First-principles data

2H-MoS$_{2}$, Al$_{\mathrm{i}}$ center by HSE => distance from the Al atom to its nearest neighbour, S (charge +3) 2.39 Å, distance from the Al atom to its nearest neighbour, S (charge +1) 2.43 Å
2H-WS2 (P63/mmc), Al on W's site by r2SCAN+rVV10 => distance from the Al atom to its nearest neighbour, S (charge -3) 2.38 Å, displacement of the Al atom from the lattice site (charge -3) 0.01 Å